ZrAuGaAl (Pmmm, #47) | DFT (r2SCAN) | bulk modulus 127 GPa
Rh4Cu2B3 (Amm2) | DFT (r2SCAN) | unscreened plasma energy of free electrons 4.95 eV | least unscreened plasma energy over polarisations 3.33 eV | lowest plasmon 23.58 eV | sunlight absorbed by an opaque piece 43 % | daylight through a 10 nm film 26 % | width of hyperbolic range 0.00 eV
SrPt₄ZnSb (R3̄, #148) | DFT (r2SCAN) | mean interband ε2 from 800 to 2500 nm 43
HgOsCl₆ (C2/c, #15) | r2SCAN+rVV10 | mean Bader charge (Hg) 0.87 e | mean Bader charge (Os) 1.55 e | mean Bader charge (Cl) -0.40 e
Y₄Ag₂In₅ (P2/m, #10) | DFT (r2SCAN) (remark: metallic, and in good metals electrons carry most of the heat) | bulk over shear modulus 2.13 | longitudinal sound speed 3.87 km/s | transverse sound speed 2.08 km/s | mean sound speed 2.32 km/s | Debye temperature 237 K | minimum lattice thermal conductivity 0.52 W/(m K)
YFeAl₁₁ (C2/m, #12) | DFT (r2SCAN) | states at the Fermi level 0.39 per eV per atom
ScFeRh4Ga2 (P4/mmm) | DFT (r2SCAN) | bulk modulus 198 GPa
Rb3HgGe2Br9 (P-3m1) | r2SCAN+rVV10 | electron density of states mass 0.26 m_e | effective density of conduction states at 300 K 3.3e+18 per cm³ | distance to the next conduction band 2.24 eV | hole mass 0.36 m_e | hole density of states mass 1.7 m_e | effective density of valence states at 300 K 5.4e+19 per cm³